First-principles data

According to r²SCAN, In substituting for Se in Gd5Se2O10Br3 (C2/m) (1 in 4) has a substitutional energy of 0.34 eV.

According to r2SCANh, phosphorus on the selenium site (PSe) in ordered MoS0.5Se0.5Te (P1, No. 1) (1 in 6) has a theoretical widest gap in the density of states around E_F of 0.796 eV and a theoretical E_LUMO − E_HOMO of 0.000 eV.

At the AM05 level, a Re-for-Sn substitution in zeta′-Au5Sn (1 in every 4 substituted) shows a density of states within about 0.4 eV of the Fermi energy of 0.434 states/eV per atom.

According to vdW-DF2, tin on the polonium site (SnPo) in La4PoTe3 (Pm-3m, No. 221) (1 in 4) (remark: doubtful) has a substitutional energy of 0.37 eV.

At the PBEsol level, a (110)-oriented surface of TiMnFePt (F-43m, No. 216) (8.5 Å film) (remark: doubtful) shows a density of states within about 0.2 eV of the Fermi energy of 0.852 states/eV per atom, a spin polarisation near the Fermi level of -3.16 % and a maximum local spin moment of 3.579 μB.

At the HSE06 level, a (110)-oriented surface of ordered Sc0.5In0.25Al0.25N (P4/mmm, No. 123) (6.7 Å film) shows a surface formation energy of 0.99 J m⁻².

At the PBEsol level, the (001) surface of LaPdSn (Pnma) (15.8 Å film) shows a density of states within about 0.2 eV of the Fermi energy of 0.704 states/eV per atom.

At the AM05 level, the (110) surface of MnCu2In (Fm-3m) (4.3 Å film) shows a density of states within about 0.2 eV of the Fermi energy of 0.660 states/eV per atom, a spin polarisation near the Fermi level of -17.91 % and a maximum local spin moment of 3.883 μB.

At the LDA level, a (100) film of FePd2Cu (about 8 Å thick ({110} on the underlying tetragonal axes), with Ni for the outermost Cu) shows a density of states within about 0.2 eV of the Fermi energy of 0.999 states/eV per atom, a spin polarisation near the Fermi level of -65.19 % and a maximum local spin moment of 3.239 μB.

According to SevenNet-0 (machine-learned potential), a (110)-oriented surface of Y2NiZn (P4/mmm, No. 123) (4.8 Å film) has a surface formation energy of 0.73 J m⁻².

At the PET-OMat-S (machine-learned potential) level, a (010)-oriented surface of ScRhGe (Pnma, No. 62) (8.2 Å film) shows a surface formation energy of 1.62 J m⁻².

At the HSE12s level, the (001) surface of Mg2LaY2 (Cmcm) (5.5 Å film) (remark: doubtful: it includes the strain energy of another functional's geometry) shows a surface formation energy of 0.88 J m⁻².

At the HSE06 level, a (001)-oriented surface of ZrCoGe (Pnma, No. 62) (10.7 Å film) (remark: doubtful: it includes the strain energy of another functional's geometry) shows a surface formation energy of 2.65 J m⁻².

According to PBEsol, a neutral selenium-on-tellurium antisite (SeTe) (site 4 of 4) in MgZn5Se2Te4 (P3m1, No. 156) (36-atom cell, from the pure elements) has a formation energy of -0.48 eV.

At the r²SCAN level, a neutral Ca vacancy in Ca2PdAl3 (R-3m) (24-atom cell) shows a mean radial shift ⟨Δr⟩ of the defect's first neighbours (negative if inward) of -0.003 Å and a maximum atomic displacement in the host lattice of 0.230 Å.

According to HSE12s, CdGeN2 (I-42d) has a theoretical widest gap in the density of states around E_F of 2.301 eV and a theoretical E_LUMO − E_HOMO of 2.301 eV.

At the r²SCAN level, a (001)-oriented surface of SrLaAu3 (Cmcm, No. 63) (6.9 Å film) shows a surface formation energy of 0.90 J m⁻².

At the r²SCAN level, the (100) surface of Ag2GaAl6 (C2/m) (8.5 Å film) shows an E_vac − E_F of 4.10 eV.

At the MACE-MPA-0+D3(BJ) (machine-learned potential) level, CuGeO3 (C2/m, No. 12) (remark: not the ground state) shows a lowest optical-branch frequency at the BZ center (negative for an imaginary mode) of 89.21 cm⁻¹.

At the rVV10 level, arsenic on the sulfur site (AsS) (site 2 of 7) in ordered HfNbS3.5Te0.5 (Cm, No. 8) (1 in 14) shows a substitutional energy of 1.75 eV.

According to M05-2X, molybdenum on the cadmium site (MoCd) in Cd2GeAs4 (Pnma, No. 62) (1 in 8) (remark: doubtful: the moment doesn't fit the electron count, so bands are partly filled on this k-mesh) has a theoretical E_LUMO − E_HOMO of 0.000 eV, a total magnetic moment per cell of 1 μB and a maximum local spin moment of 1.336 μB.

According to vdW-DF2, copper on the cadmium site (CuCd) (site 1 of 6) in ordered CdS0.625Se0.125Te0.25 (Pmm2, No. 25) (1 in 16) (remark: doubtful: it includes the strain energy of another functional's geometry) has a substitutional energy of 1.02 eV.

At the PBEsol level, HfNb2Zr3GeSi2 (Amm2, No. 38) (remark: doubtful: the cell and its end members may not have kept one structure) shows a ΔE_mix vs. P-62m Hf3Zr3GeSi2 and P-62m Nb3Zr3GeSi2 of -9.170 meV per atom.

According to HSE06, Cu5Sn (F-43m, No. 216) has a density of states within about 0.4 eV of the Fermi energy of 0.327 states/eV per atom.